Relaxed structures from a DFT study of Si on C's site near the interface of SiO2 on 4H-SiC(1-100)

They can include metastable forms and reference structures, such as a clean host or a free molecule. Learned potentials proposed many of the starting structures, and made any amorphous part.

A periodic cell (C79H4O69Si113, charge +2, net moment 2 μB), relaxed in r2SCAN:
265
Lattice="12.3112 0 0 0 10.0772 0 -0.1149 0.7693 25.09" pbc="T T T"
Si 7.605 4.931 0.068
Si 4.494 5.286 0.179
C 1.441 7.197 0.203
C 4.534 7.209 0.162
H 3 10.058 0.183
Si 10.712 5.115 0.345
Si 1.449 5.304 0.292
C 10.718 7.014 0.3
C 6.043 4.559 1.035
Si 2.989 2.809 1.12
C 9.13 4.519 1.139
Si 2.987 7.787 1.129
Si 5.982 7.893 1.145
Si 6.044 2.687 1.159
Si 12.27 2.667 1.158
C 12.275 4.554 1.169
C 2.999 4.699 1.185
Si 12.263 7.784 1.18
C 3.003 9.653 1.204
C 6.098 9.733 1.21
C 9.184 9.728 1.219
C 12.201 9.654 1.193
Si 9.17 2.684 1.252
Si 9.295 7.881 1.25
Si 1.465 0.217 2.049
C 1.496 2.107 2.034
C 4.498 2.131 2.026
Si 7.627 0.226 2.121
Si 10.722 0.23 2.128
Si 4.526 0.251 2.059
C 7.6 2.106 2.08
C 10.733 2.105 2.094
Si 6.089 5.232 2.859
Si 9.151 5.224 2.905
Si 12.257 5.217 2.946
Si 3.014 5.271 2.948
C 6.11 7.14 2.868
C 9.189 7.131 2.936
C 12.255 7.121 2.934
C 3.016 7.161 2.918
Si 1.485 2.727 3.822
Si 4.537 2.738 3.813
Si 7.623 2.73 3.839
C 1.483 4.616 3.844
C 4.562 4.628 3.801
C 7.618 4.621 3.799
C 10.7 4.616 3.817
Si 1.483 7.77 3.831
Si 4.555 7.777 3.804
Si 7.637 7.763 3.816
C 1.47 9.657 3.83
C 4.558 9.663 3.825
Si 10.72 2.729 3.85
Si 10.733 7.755 3.852
C 7.64 9.645 3.862
C 10.714 9.641 3.87
Si 3.014 0.207 4.718
Si 6.092 0.21 4.723
Si 9.179 0.204 4.748
Si 12.257 0.206 4.74
C 3.013 2.103 4.712
C 6.083 2.104 4.699
C 9.174 2.101 4.724
C 12.257 2.102 4.723
Si 1.481 5.244 5.62
Si 4.565 5.247 5.585
Si 7.634 5.246 5.588
Si 10.712 5.243 5.6
C 1.485 7.139 5.612
C 4.57 7.143 5.582
C 7.646 7.138 5.588
C 10.724 7.133 5.616
Si 3.016 2.724 6.482
Si 6.098 2.724 6.468
Si 9.184 2.723 6.499
Si 12.255 2.724 6.495
C 3.029 4.614 6.498
C 6.097 4.612 6.469
C 9.179 4.612 6.486
C 12.243 4.612 6.504
Si 3.031 7.761 6.493
Si 6.11 7.765 6.477
Si 9.184 7.762 6.495
Si 12.259 7.76 6.512
C 3.021 9.649 6.495
C 9.19 9.649 6.515
C 12.259 9.646 6.512
C 6.107 9.652 6.492
C 4.564 2.096 7.339
C 1.473 2.095 7.372
C 7.64 2.097 7.362
C 10.726 2.101 7.405
Si 1.484 10.278 7.392
Si 4.565 10.278 7.368
Si 7.649 10.281 7.381
Si 10.73 10.278 7.407
Si 6.099 5.243 8.237
C 6.126 7.134 8.248
Si 3.033 5.24 8.286
Si 9.187 5.244 8.265
Si 12.246 5.241 8.286
C 3.042 7.133 8.279
C 9.191 7.135 8.272
C 12.255 7.131 8.296
Si 1.47 2.71 9.139
Si 4.568 2.722 9.089
Si 7.641 2.723 9.126
C 7.635 4.608 9.107
C 4.581 9.633 9.138
Si 10.745 2.721 9.187
C 1.47 4.6 9.157
C 4.589 4.61 9.177
C 10.704 4.611 9.22
Si 4.604 7.749 9.15
Si 1.496 7.756 9.166
Si 7.657 7.764 9.155
Si 10.713 7.755 9.188
C 1.486 9.642 9.171
C 10.742 9.645 9.19
C 7.664 9.651 9.157
C 3.033 2.061 9.93
C 6.092 2.086 9.969
C 9.179 2.089 10.03
Si 3.044 10.24 10.027
Si 6.114 10.279 10.009
C -0.033 2.105 10.124
Si -0.035 10.276 10.102
Si 9.207 10.274 10.058
Si 7.617 5.254 10.843
Si 1.473 5.246 10.923
C 1.506 7.135 10.943
C 4.653 7.132 10.939
C 7.666 7.146 10.942
Si 4.618 5.241 10.987
Si 10.726 5.254 11.018
C 10.695 7.146 11
Si 3.017 2.712 11.628
Si 6.031 2.698 11.707
Si 9.236 2.668 11.779
C 3.018 4.6 11.758
C 9.074 4.567 11.815
Si 3.097 7.711 11.791
Si -0.039 7.766 11.824
Si 6.163 7.811 11.848
C 3.067 9.581 11.809
C 6.134 9.699 11.784
Si -0.019 2.756 11.938
C 6.186 4.567 11.873
C 12.254 4.648 11.934
Si 9.167 7.815 11.882
C -0.026 9.629 11.899
C 9.22 9.695 11.853
C 4.502 2.103 12.603
C 1.601 2.05 12.677
C 7.568 2.131 12.661
C 10.716 2.083 12.736
Si 1.564 10.217 12.723
Si 4.579 10.288 12.676
Si 7.663 10.308 12.702
Si 10.767 10.279 12.82
O 8.702 4.912 13.161
O 3.277 6.94 13.242
O 12.224 7.106 13.321
Si 7.113 4.492 13.525
Si 2.983 5.349 13.469
O 6.382 7.482 13.47
O 8.965 7.531 13.507
Si 0.075 5.51 13.62
H 10.642 2.485 13.757
O 7.396 2.855 13.858
O 2.111 2.531 13.97
Si 3.753 2.785 14.146
H 4.624 9.833 14.079
O 1.554 5.253 14.201
O 1.74 9.701 14.245
O 7.62 9.696 14.21
O 4.006 4.412 14.326
Si 7.658 8.061 14.36
O 10.827 9.822 14.385
O 11.363 5.061 14.771
O 6.658 5.101 14.896
O 4.234 2.068 15.481
Si 1.774 8.966 15.691
O 2.803 7.705 15.77
O 7.663 7.753 15.941
Si 11.201 9.367 15.91
O 0.248 8.478 15.953
Si 11.349 4.63 16.332
O 11.067 3.034 16.372
Si 6.12 5.143 16.426
O 5.103 6.399 16.448
O 9.971 8.6 16.582
O 11.518 0.556 16.844
Si 4.021 7.515 16.841
O 2.283 10.058 16.786
Si 4.211 2.819 16.922
O 5.505 3.758 16.977
O 2.974 3.854 17.036
O 10.128 5.387 17.039
O 0.459 4.893 17.101
O 4.646 9.024 17.075
O 7.434 5.237 17.304
Si 8.541 8.264 17.252
Si 11.737 2.009 17.432
O 0.982 2.387 17.656
Si 3.607 10.128 17.737
Si 1.557 3.9 17.792
O 4.17 1.56 17.938
Si 8.841 5.459 18.01
O 7.81 9.53 17.994
O 3.352 7.081 18.256
O 8.742 7.066 18.361
O 11.081 2.215 18.887
O 8.976 4.266 19.111
O 3.262 9.562 19.219
O 1.858 4.301 19.326
O 9.758 9.764 19.511
Si 8.155 10.109 19.498
Si 3.503 7.995 19.587
O 7.981 1.679 19.738
O 12.084 8.233 20.029
O 5.014 7.81 20.117
Si 8.637 3.134 20.256
Si 11.365 2.171 20.482
Si 10.975 9.344 20.49
O 2.362 7.521 20.605
O 7.244 9.222 20.57
Si 1.261 4.357 20.824
O 11.726 0.644 20.903
O 0.233 3.128 21.008
O 0.477 5.777 20.982
Si 0.801 7.365 20.971
O 9.962 2.697 21.091
Si 6.249 8.025 21.124
O 7.799 4.047 21.329
O 6.986 6.587 21.323
O 10.153 8.692 21.691
O 2.473 4.166 21.921
Si 7.865 5.468 22.11
O 9.331 6.228 22.294
O 0.614 7.955 22.466
O 5.536 8.31 22.573
Si 9.615 7.746 22.809
O 2.921 8.978 23.102
O 8.201 8.337 23.395
Si 2.734 4.526 23.47
O 7.388 5.11 23.633
Si 1.375 8.809 23.592
Si 4.454 8.925 23.596
O 0.738 10.32 23.678
O 4.947 10.486 23.745
O 4.075 5.45 23.755
O 10.454 0.838 23.89
O 7.607 0.869 23.932
O 1.439 5.435 23.885
H 10.658 5.447 24.034
O 10.697 8.064 24.007
Si 11.95 1.047 24.555
Si 6.117 1.138 24.58
Si 9.05 1.223 24.613
O 2.837 3.288 24.565
O 5.911 2.742 24.759
O 12.169 2.666 24.769
O 9.066 2.838 24.827
Si 7.591 7.92 24.848

A periodic cell (C79H4O69Si113, charge -2), relaxed in r2SCAN:
265
Lattice="12.3112 0 0 0 10.0772 0 -0.1149 0.7693 25.09" pbc="T T T"
Si 7.575 5.198 0.082
Si 4.503 5.307 0.215
C 1.453 7.201 0.229
C 4.552 7.196 0.224
H 3.013 10.038 0.198
Si 1.44 5.315 0.316
C 10.707 7.049 0.33
Si 10.692 5.168 0.369
C 6.038 4.58 1.044
Si 6.055 2.709 1.142
Si 2.992 2.804 1.144
C 9.102 4.573 1.14
Si 3.022 7.774 1.142
Si 6.173 7.77 1.121
Si 9.098 7.81 1.082
Si 9.151 2.738 1.234
Si 12.257 2.675 1.17
C 12.265 4.558 1.182
C 2.987 4.691 1.2
Si 12.227 7.774 1.15
C 3.007 9.645 1.224
C 6.112 9.693 1.226
C 9.176 9.728 1.219
C 12.2 9.657 1.208
Si 4.558 0.222 2.049
C 1.488 2.103 2.046
C 4.504 2.123 2.031
Si 1.462 0.209 2.05
Si 7.63 0.214 2.103
Si 10.687 0.22 2.112
C 7.599 2.115 2.078
C 10.717 2.116 2.094
Si 12.238 5.224 2.948
Si 6.069 5.255 2.868
Si 9.128 5.258 2.894
C 9.163 7.144 2.923
C 12.237 7.123 2.933
C 2.996 7.156 2.946
Si 3.002 5.271 2.958
C 6.047 7.134 2.968
Si 1.471 2.725 3.825
Si 4.528 2.732 3.806
Si 7.613 2.736 3.824
Si 10.703 2.735 3.841
C 4.541 4.617 3.82
C 7.604 4.62 3.809
C 10.683 4.62 3.825
Si 7.614 7.748 3.798
Si 10.689 7.749 3.814
Si 1.46 7.764 3.825
Si 4.541 7.766 3.827
C 1.457 9.654 3.841
C 4.542 9.659 3.842
C 1.466 4.614 3.857
C 7.63 9.643 3.866
C 10.702 9.642 3.872
Si 3.004 0.201 4.714
Si 6.084 0.202 4.712
Si 9.164 0.199 4.735
Si 12.238 0.201 4.731
C 2.999 2.098 4.721
C 6.074 2.099 4.703
C 9.162 2.1 4.729
C 12.241 2.101 4.73
Si 1.464 5.243 5.622
Si 4.546 5.247 5.589
Si 7.62 5.249 5.579
Si 10.696 5.248 5.593
C 1.465 7.137 5.626
C 4.536 7.14 5.628
C 7.633 7.138 5.606
C 10.708 7.136 5.617
Si 3.001 2.721 6.48
Si 6.086 2.72 6.46
Si 9.17 2.722 6.492
Si 12.237 2.723 6.492
C 3.011 4.61 6.513
C 6.082 4.608 6.476
C 9.166 4.611 6.492
C 12.227 4.612 6.513
Si 3.008 7.756 6.507
Si 6.093 7.757 6.479
Si 9.17 7.758 6.491
Si 12.237 7.757 6.507
C 3.001 9.646 6.506
C 6.093 9.647 6.499
C 9.177 9.648 6.52
C 12.242 9.646 6.518
C 4.55 2.091 7.342
C 1.456 2.093 7.379
C 7.627 2.093 7.366
C 10.712 2.102 7.413
Si 1.466 10.275 7.389
Si 4.551 10.271 7.363
Si 7.635 10.275 7.377
Si 10.713 10.279 7.405
Si 6.09 5.236 8.236
Si 3.018 5.234 8.29
Si 9.176 5.24 8.264
Si 12.228 5.238 8.287
C 3.019 7.128 8.303
C 6.113 7.128 8.262
C 9.181 7.133 8.283
C 12.241 7.13 8.307
Si 1.453 2.707 9.139
Si 4.561 2.713 9.087
Si 7.632 2.715 9.126
C 7.624 4.604 9.109
C 4.565 9.625 9.14
Si 10.719 2.722 9.194
C 1.456 4.597 9.167
C 4.577 4.602 9.182
C 10.696 4.614 9.224
Si 4.59 7.74 9.153
Si 1.477 7.752 9.173
Si 7.645 7.756 9.159
Si 10.701 7.757 9.193
C 1.468 9.639 9.179
C 7.651 9.642 9.162
C 10.727 9.647 9.197
C 3.02 2.055 9.93
C 6.079 2.076 9.972
C 9.164 2.084 10.036
Si 3.029 10.234 10.02
Si 6.1 10.268 10.006
C -0.047 2.105 10.13
Si 9.188 10.279 10.06
Si 12.259 10.278 10.103
Si 1.459 5.241 10.928
Si 7.625 5.239 10.85
C 4.641 7.117 10.947
Si 4.624 5.224 10.987
Si 10.695 5.262 11.024
C 1.491 7.132 10.959
C 7.658 7.137 10.952
C 10.69 7.155 11.009
Si 3.01 2.703 11.622
Si 6.045 2.677 11.719
Si 9.185 2.685 11.802
C 3.011 4.591 11.759
C 9.102 4.562 11.781
Si 3.087 7.701 11.789
Si -0.055 7.767 11.83
Si 6.153 7.801 11.846
C 3.052 9.572 11.811
C 6.117 9.676 11.78
Si -0.041 2.756 11.943
C 6.187 4.551 11.871
C 12.244 4.652 11.94
Si 9.156 7.818 11.882
C -0.038 9.63 11.912
C 9.201 9.696 11.859
C 4.493 2.091 12.597
C 7.58 2.112 12.643
C 1.59 2.052 12.672
C 10.708 2.089 12.736
Si 1.555 10.222 12.717
Si 4.571 10.278 12.663
Si 7.627 10.323 12.692
Si 10.744 10.293 12.814
O 8.686 4.938 13.158
O 3.265 6.93 13.247
O 12.21 7.104 13.335
Si 7.143 4.443 13.524
Si 2.977 5.337 13.461
O 6.37 7.49 13.479
O 8.967 7.556 13.517
Si 0.067 5.505 13.618
H 10.635 2.483 13.759
O 7.289 2.832 13.898
O 2.107 2.53 13.972
Si 3.755 2.775 14.13
H 4.61 9.826 14.07
O 1.549 5.253 14.206
O 7.596 9.706 14.211
O 3.995 4.403 14.333
O 1.752 9.729 14.255
Si 7.651 8.074 14.351
O 10.836 9.832 14.393
O 11.379 5.063 14.804
O 6.669 5.119 14.874
O 4.219 2.058 15.476
Si 1.806 8.979 15.688
O 2.835 7.716 15.757
O 7.68 7.766 15.939
Si 11.224 9.36 15.901
O 0.283 8.488 15.954
O 11.09 3.018 16.393
Si 11.367 4.615 16.356
Si 6.148 5.138 16.397
O 5.127 6.394 16.448
O 10.024 8.544 16.571
Si 4.05 7.517 16.831
O 2.319 10.048 16.808
O 11.52 0.54 16.862
Si 4.229 2.814 16.907
O 5.52 3.755 16.95
O 4.686 9.025 17.047
O 2.991 3.842 17.054
O 0.478 4.872 17.129
O 10.151 5.353 17.09
Si 8.58 8.253 17.24
O 7.458 5.216 17.288
Si 11.754 1.989 17.456
O 1.004 2.365 17.661
Si 3.658 10.116 17.744
Si 1.578 3.878 17.818
O 4.21 1.556 17.929
Si 8.843 5.44 18.04
O 7.92 9.555 17.97
O 3.367 7.099 18.238
O 8.752 7.055 18.351
O 11.116 2.202 18.913
O 8.953 4.258 19.148
O 3.358 9.549 19.229
O 1.891 4.267 19.347
Si 8.227 10.085 19.511
Si 3.626 7.974 19.592
O 9.833 9.748 19.559
O 8.032 1.657 19.741
O 5.163 7.76 19.981
O 0.011 8.344 19.957
Si 8.629 3.12 20.31
Si 11.381 2.173 20.52
O 7.278 9.19 20.496
Si 11.095 9.31 20.493
O 2.512 7.499 20.637
Si 1.286 4.384 20.849
O 11.752 0.654 20.949
O 0.55 5.833 20.933
O 0.231 3.171 21.012
Si 0.93 7.417 20.972
O 9.979 2.701 21.109
Si 6.327 7.971 21.125
O 6.969 6.478 21.268
O 7.767 3.979 21.382
O 10.41 8.398 21.577
O 2.478 4.177 21.948
Si 7.853 5.426 22.168
O 9.36 6.097 22.246
O 5.41 8.293 22.42
O 0.72 7.984 22.457
Si 9.618 7.655 22.732
O 8.141 8.289 22.884
O 2.977 9.003 23.182
Si 2.735 4.54 23.514
Si 1.434 8.82 23.642
O 7.371 5.153 23.688
Si 4.542 8.892 23.654
O 0.75 10.32 23.696
O 4.994 10.475 23.721
O 4.069 5.455 23.78
O 10.469 0.852 23.89
O 7.641 0.97 23.875
O 1.427 5.436 23.9
O 10.62 8.028 23.973
H 10.658 5.451 24.075
Si 7.525 8.164 24.514
Si 11.954 1.043 24.579
Si 6.159 1.091 24.602
Si 9.06 1.236 24.633
O 2.826 3.285 24.581
O 5.903 2.707 24.775
O 12.182 2.667 24.78
O 9.108 2.861 24.827

A periodic cell (C79H4O69Si113, charge -2), relaxed in r2SCAN:
265
Lattice="12.3112 0 0 0 10.0772 0 -0.1149 0.7693 25.09" pbc="T T T"
Si 7.486 5.083 0.072
Si 4.414 5.31 0.223
C 4.381 7.201 0.226
Si 9.17 8.007 0.239
H 2.941 10.03 0.195
Si 1.335 5.326 0.337
C 1.227 7.209 0.274
Si 10.566 5.383 0.561
C 9.127 9.777 1.033
Si 5.984 2.695 1.147
C 5.958 4.56 1.064
Si 12.188 2.71 1.191
Si 2.924 2.817 1.15
Si 9.1 2.752 1.224
C 9.024 4.561 1.155
C 12.168 4.599 1.216
C 2.908 4.703 1.216
Si 2.872 7.779 1.155
Si 5.946 7.801 1.162
C 2.931 9.652 1.227
C 6.045 9.699 1.202
C 12.133 9.679 1.209
C 10.264 7.097 1.361
Si 12.073 7.806 1.361
Si 4.495 0.229 2.039
Si 7.604 0.199 2.02
C 4.44 2.121 2.037
Si 1.403 0.228 2.058
Si 10.614 0.213 2.066
C 1.427 2.125 2.064
C 7.554 2.099 2.054
C 10.65 2.109 2.091
C 9.405 7.043 2.827
Si 6.058 5.231 2.863
Si 9.138 5.191 2.925
C 6.08 7.124 2.933
Si 12.244 5.225 3.001
Si 2.984 5.27 2.972
C 3.005 7.156 2.961
C 0.016 7.123 3.085
Si 7.716 7.744 3.653
Si 1.459 2.721 3.843
Si 4.512 2.727 3.809
Si 7.601 2.711 3.811
Si 10.691 2.71 3.848
C 4.535 4.614 3.823
C 7.595 4.6 3.811
Si 4.561 7.762 3.821
C 7.655 9.63 3.794
C 10.688 9.627 3.848
C 4.541 9.652 3.827
C 1.468 4.604 3.889
C 10.69 4.583 3.853
Si 10.766 7.731 3.894
Si 1.517 7.77 3.898
C 1.458 9.659 3.85
Si 3.008 0.202 4.716
Si 6.1 0.184 4.676
Si 9.164 0.185 4.718
Si 12.232 0.194 4.727
C 2.996 2.094 4.729
C 6.069 2.084 4.691
C 9.148 2.084 4.727
C 12.231 2.086 4.736
C 7.694 7.131 5.515
Si 1.48 5.238 5.648
Si 4.558 5.239 5.591
Si 7.637 5.238 5.571
Si 10.708 5.229 5.615
C 4.565 7.133 5.612
C 1.506 7.133 5.677
C 10.738 7.121 5.663
Si 6.139 7.75 6.431
Si 3.013 2.714 6.488
Si 6.098 2.711 6.453
Si 9.174 2.711 6.493
Si 12.243 2.713 6.498
C 3.03 4.603 6.523
C 6.099 4.603 6.47
C 9.173 4.599 6.497
C 12.242 4.602 6.527
Si 9.19 7.749 6.486
Si 12.268 7.749 6.537
Si 3.046 7.751 6.526
C 3.021 9.641 6.503
C 6.118 9.637 6.467
C 9.187 9.638 6.506
C 12.251 9.637 6.515
C 4.567 2.084 7.338
C 1.467 2.087 7.38
C 7.634 2.085 7.364
C 10.717 2.094 7.412
Si 1.481 10.27 7.387
Si 4.576 10.264 7.35
Si 7.649 10.268 7.367
Si 10.723 10.272 7.401
Si 6.11 5.23 8.232
C 6.146 7.124 8.228
Si 3.041 5.229 8.3
Si 9.189 5.233 8.269
Si 12.246 5.23 8.301
C 3.053 7.123 8.31
C 9.196 7.127 8.276
C 12.265 7.123 8.323
Si 1.47 2.702 9.143
Si 4.58 2.708 9.087
Si 7.645 2.711 9.127
C 7.639 4.598 9.11
Si 4.624 7.736 9.143
C 4.59 9.621 9.127
Si 10.732 2.717 9.196
C 1.476 4.593 9.172
C 4.6 4.598 9.181
C 10.71 4.609 9.228
Si 1.505 7.747 9.181
Si 7.665 7.752 9.15
Si 10.718 7.752 9.193
C 1.488 9.634 9.173
C 7.668 9.638 9.15
C 10.743 9.642 9.19
C 3.04 2.051 9.928
C 6.096 2.073 9.972
C 9.178 2.081 10.033
Si 3.053 10.23 10.015
Si 6.121 10.266 10.001
C -0.031 2.101 10.128
Si -0.032 10.273 10.1
Si 9.204 10.277 10.054
Si 1.48 5.238 10.934
Si 7.641 5.236 10.853
C 4.669 7.115 10.935
C 7.678 7.136 10.939
Si 4.646 5.221 10.989
Si 10.713 5.259 11.03
C 1.516 7.128 10.96
C 10.71 7.153 11.004
Si 3.032 2.701 11.626
Si 6.062 2.676 11.723
Si 9.202 2.685 11.802
C 3.033 4.59 11.759
C 9.117 4.562 11.785
Si 3.115 7.699 11.785
Si -0.034 7.765 11.829
Si 6.176 7.8 11.837
C 3.077 9.57 11.801
C 6.138 9.674 11.77
C 9.222 9.695 11.848
Si -0.021 2.755 11.944
C 6.205 4.549 11.873
C -0.048 4.65 11.941
Si 9.176 7.818 11.872
C -0.012 9.628 11.905
C 4.512 2.089 12.601
C 7.599 2.111 12.642
C 1.611 2.05 12.672
C 10.726 2.088 12.73
Si 1.583 10.219 12.72
Si 4.594 10.276 12.662
Si 7.649 10.321 12.684
Si 10.768 10.292 12.806
O 8.699 4.933 13.16
O 3.297 6.93 13.24
O 12.223 7.102 13.331
Si 7.156 4.442 13.536
Si 3 5.339 13.465
O 6.391 7.483 13.463
O 8.987 7.55 13.498
Si 0.084 5.504 13.625
H 10.654 2.477 13.756
O 7.304 2.827 13.896
O 2.126 2.533 13.969
Si 3.774 2.774 14.142
H 4.637 9.816 14.064
O 1.57 5.261 14.201
O 7.617 9.7 14.195
O 4.014 4.403 14.333
Si 7.671 8.068 14.335
O 1.805 9.731 14.253
O 10.876 9.833 14.375
O 11.394 5.057 14.802
O 6.673 5.116 14.882
O 4.241 2.063 15.486
Si 1.863 8.995 15.702
O 2.88 7.725 15.771
O 7.704 7.757 15.913
O 0.333 8.514 15.948
Si 11.261 9.357 15.886
O 11.067 3.034 16.409
Si 11.37 4.627 16.365
Si 6.166 5.147 16.417
O 5.142 6.395 16.475
O 10.079 8.484 16.504
O 2.37 10.065 16.817
O 11.495 0.544 16.852
Si 4.252 2.811 16.928
Si 4.071 7.52 16.882
O 5.536 3.761 16.96
O 3 3.825 17.071
O 0.491 4.869 17.118
O 10.171 5.398 17.09
O 4.72 9.023 17.081
Si 8.621 8.297 17.185
O 7.489 5.226 17.285
Si 11.735 1.99 17.458
O 0.988 2.359 17.645
Si 1.577 3.865 17.818
O 8.041 9.683 17.791
Si 3.696 10.112 17.786
O 4.246 1.558 17.947
Si 8.862 5.506 18.043
O 3.362 7.114 18.273
O 8.752 7.123 18.327
O 11.103 2.189 18.918
O 8.988 4.368 19.188
O 3.371 9.554 19.261
O 1.861 4.246 19.353
Si 8.149 10.187 19.378
O 8.024 1.773 19.608
Si 3.66 7.975 19.65
O 9.738 9.777 19.606
O 0.003 8.399 19.936
O 5.177 7.727 20.015
O 6.988 9.373 20.129
Si 8.606 3.182 20.28
Si 11.331 2.168 20.531
Si 11.03 9.304 20.475
O 2.479 7.542 20.666
Si 1.231 4.396 20.84
O 0.518 5.856 20.902
O 11.672 0.648 20.979
O 0.179 3.179 21.019
Si 0.892 7.449 20.959
O 9.932 2.719 21.102
Si 6.409 8.079 21.176
O 6.749 6.414 21.328
O 7.73 3.985 21.381
O 10.429 8.252 21.495
O 2.405 4.192 21.964
O 7.83 8.495 22.116
Si 7.688 5.423 22.192
O 5.237 8.397 22.33
O 9.119 6.23 22.389
Si 9.246 7.87 22.499
O 0.623 7.969 22.471
O 2.842 9.02 23.253
Si 2.658 4.553 23.522
Si 4.437 8.905 23.614
O 7.269 5.021 23.723
Si 1.296 8.823 23.66
O 0.648 10.336 23.691
O 4.883 10.496 23.743
O 7.566 1.036 23.829
O 10.433 1.058 23.816
O 3.996 5.459 23.796
O 1.353 5.451 23.928
O 9.862 8.546 23.871
H 10.641 6.22 24.201
Si 8.999 1.408 24.519
Si 6.078 1.111 24.562
Si 11.894 1.1 24.567
O 2.757 3.298 24.594
Si 7.133 8.01 24.61
O 5.815 2.715 24.776
O 12.166 2.709 24.809
O 9.039 3.007 24.767
